Simulation summary

crystal; symmetry; theory; result; measured
Ba3In2O5Cl2; I4/mmm; r²SCAN; "calculated density 5.79 g/cm³; decomposition energy (negative if stable) -4 meV per atom; cohesive energy per atom 4.83 eV atom⁻¹"; -
Ba8Ta7WO16N8; P4mm; r²SCAN; "calculated density 8.55 g/cm³; decomposition energy (negative if stable) 57 meV per atom; cohesive energy per atom 6.64 eV atom⁻¹"; -
Ag2HgSiTe3S; Cm; r²SCAN+rVV10; "calculated density 6.26 g/cm³; decomposition energy (negative if stable) 66 meV per atom; cohesive energy per atom 2.98 eV atom⁻¹"; -
SrLaO2(O2); Cm; r²SCAN+rVV10; "calculated density 4.94 g/cm³; decomposition energy (negative if stable) 103 meV per atom; cohesive energy per atom 5.51 eV atom⁻¹"; -
MnRh5Zn6; Immm; r²SCAN; "calculated density 9.89 g/cm³; decomposition energy (negative if stable) -8 meV per atom; cohesive energy per atom 3.73 eV atom⁻¹; electronic DOS g(EF) 0.28 per eV per atom"; -
K3SnTe3; P21/c; r²SCAN+rVV10; "calculated density 3.71 g/cm³; decomposition energy (negative if stable) -57 meV per atom; cohesive energy per atom 2.95 eV atom⁻¹"; K3SnTe3 (monoclinic): density = 3.66 g/cm³ (X-ray density)
SiSeS; Ima2; r²SCAN+D4; "calculated density 2.87 g/cm³; decomposition energy (negative if stable) 15 meV per atom"; SiSeS (phase not stated): density = 2.67 g/cm³ (orthorhombic, shock-synthesised, X-ray density)
La6Fe9Al4As; I4/mcm; r²SCAN; "calculated density 6.22 g/cm³; decomposition energy (negative if stable) 53 meV per atom; cohesive energy per atom 4.46 eV atom⁻¹; electronic DOS g(EF) 0.80 per eV per atom"; -
diiron arsenide; P4/nmm; r²SCAN; "calculated density 7.39 g/cm³; decomposition energy (negative if stable) 42 meV per atom; cohesive energy per atom 4.10 eV atom⁻¹; electronic DOS g(EF) 0.43 per eV per atom"; -
AgH7C5O2; P21/c; r²SCAN+rVV10; "calculated density 2.64 g/cm³; decomposition energy (negative if stable) 188 meV per atom; cohesive energy per atom 4.55 eV atom⁻¹"; -
AgAu3In4Te8; P1; r²SCAN+rVV10; "calculated density 6.87 g/cm³; cohesive energy per atom 3.09 eV atom⁻¹"; -
AgCd2AlO4; Pmn21; r²SCAN; "calculated density 6.10 g/cm³; decomposition energy (negative if stable) 88 meV per atom; cohesive energy per atom 4.13 eV atom⁻¹"; -
SrSn3Te4; P4/mmm; r²SCAN+rVV10; "calculated density 5.96 g/cm³; decomposition energy (negative if stable) 28 meV per atom; cohesive energy per atom 3.49 eV atom⁻¹"; -
SbAsSe3; Pnma; r²SCAN+D4; "calculated density 5.37 g/cm³; decomposition energy (negative if stable) 21 meV per atom"; -
ScZr3CON2; P4/mmm; r²SCAN; "calculated density 6.43 g/cm³; decomposition energy (negative if stable) 158 meV per atom; cohesive energy per atom 7.09 eV atom⁻¹; electronic DOS g(EF) 0.27 per eV per atom"; -
strontium tellurate; P21/c; r²SCAN+rVV10; "calculated density 5.14 g/cm³; decomposition energy (negative if stable) -91 meV per atom; cohesive energy per atom 4.66 eV atom⁻¹"; -
ZnBeGe2N4; I-4; r²SCAN+rVV10; "calculated density 5.60 g/cm³; decomposition energy (negative if stable) 36 meV per atom; cohesive energy per atom 4.67 eV atom⁻¹"; -
Cs2LiCl3; Cmcm; r²SCAN; "calculated density 3.31 g/cm³; decomposition energy (negative if stable) 10 meV per atom; cohesive energy per atom 3.33 eV atom⁻¹"; -
Nb12O29; C2/m; r²SCAN; "calculated density 4.55 g/cm³; decomposition energy (negative if stable) -7 meV per atom; cohesive energy per atom 6.77 eV atom⁻¹; electronic DOS g(EF) 0.16 per eV per atom"; -
ScSbTe3; R3m; r²SCAN+rVV10; "calculated density 5.83 g/cm³; decomposition energy (negative if stable) 17 meV per atom; cohesive energy per atom 3.65 eV atom⁻¹"; -
Cs4PbCl6; R-3c; r²SCAN+rVV10; "calculated density 3.89 g/cm³; decomposition energy (negative if stable) -1 meV per atom; cohesive energy per atom 3.39 eV atom⁻¹"; -
thortveitite-type manganese pyrovanadate; -; r²SCAN+U+rVV10; "calculated density 3.90 g/cm³; decomposition energy (negative if stable) -5 meV per atom"; density = 3.8 g/cm³ (thortveitite type, X-ray)
GaO(CH4N2)(CH4PO3N2)(CH5PO3N2)2(OH)2; P1; r²SCAN+rVV10; "calculated density 2.11 g/cm³; decomposition energy (negative if stable) 234 meV per atom; cohesive energy per atom 4.24 eV atom⁻¹"; -
La327; Cmcm; r²SCAN; "calculated density 7.12 g/cm³; decomposition energy (negative if stable) -3 meV per atom"; -